DFT results

diamond cubic Si in Fd-3m, In on Si's site next to a vacancy of Si, charge -2, spin 1/2, about C2h symmetry, nucleus: In with 6 Si at 2.81 to 2.83 Å, part of the defect, 2.83 Å from the atom with the most spin by PBEsol on HSE06 geometries → net spin on the atom (in its Voronoi cell) 0.014 electrons